| Formula | Space group | Case | Theory | Remark | Result |
|---|---|---|---|---|---|
| PtMn7 | #187 | keeping the PtNi7 lattice | PBEsol+DMFT | - | largest paramagnetic-state d-shell local moment at long times 0.891 μB; largest instantaneous d-shell moment m_inst 2.280 μB; m*/m_band 1.716 |
| V5W2Cr | #139 | pressurized to 6 GPa | PBEsol | - | V/N 13 Å³ per atom |
| C16H8F6O6S2 | #2 | pressurized to 1.5 GPa | r2SCAN+D3(BJ) | doubtful | average electron effective mass 2.18 m0 |
| Hf3Zr6Ti3Fe2Se4 | #157 | pressurized to 1.5 GPa | r2SCAN | - | average DOS within approximately ±0.4 eV of the Fermi level 0.715 states/eV per atom |
| PtCu6 | #148 | - | PBEsol | - | formation energy -0.1 eV per atom |
| In4Ga2AlAs7 | C2 | +1.6% biaxial strain in the (001) plane, other dimensions held | MACE-MPA-0 (machine-learned potential) | - | strain energy Es 5.509 meV atom⁻¹; average of the two in-plane principal stresses (tension taken as positive) 1.969 GPa |
| TiNiAl3 | #156 | - | EAM (force field) | - | elastic modulus C11 48.99 GPa; elastic modulus C12 73.89 GPa; elastic modulus C13 47.31 GPa; elastic modulus C33 106.9 GPa; elastic modulus C44 8.63 GPa |
| KNaSrCaCl6 | R3 | - | PBEsol+D3(BJ) | doubtful | hole effective mass (harmonic mean over directions) 2.488 m0 |
| InGaAl3Sb5 | #160 | (0001) in-plane biaxial strain of -1.5% | PBEsol | - | strain energy Es 4.549 meV atom⁻¹; average of the two in-plane principal stresses (tension taken as positive) -1.663 GPa |
| AgTl5 | #140 | - | HSE06 | - | average DOS within approximately ±0.4 eV of the Fermi level 0.391 states/eV per atom |
| Ga2Al2NAs3 | #115 | (001) in-plane biaxial strain of +0.75% | HSE06 | - | computed direct band gap 1.245 eV; median energy of optical excitations 5.252 eV |
| Ba4Ir4Ga2SiGe | #107 | - | r2SCAN | - | V/N 27 Å³ per atom |
| Ba3ScSn2O9 | #164 | - | MACE-MPA-0 (machine-learned potential) | - | elastic modulus C44 70.01 GPa; VRH Poisson's ratio 0.276; polycrystalline longitudinal elastic wave velocity vl 5.874 km/s; S-wave velocity of the polycrystalline material 3.270 km/s; elastic Debye temperature θD 441.2 K |
| HfW4Se5Te5 | P3m1 | - | r2SCAN+rVV10 | - | density 8.992 g/cm³; avg. NN distance rNN 2.649 Å; a 3.517 Å; c-axis lattice parameter 33.55 Å; average distance from the W site to its 6 nearest neighbors 2.632 Å |
| InGa2Al3As6 | #146 | - | r2SCAN | - | a 7.016 Å; c-axis lattice parameter 19.99 Å; density 4.588 g/cm³; avg. NN distance rNN 2.467 Å |
| IrAsS | #31 | - | PET-OMat-S (machine-learned potential) | - | V/N 17 Å³ per atom |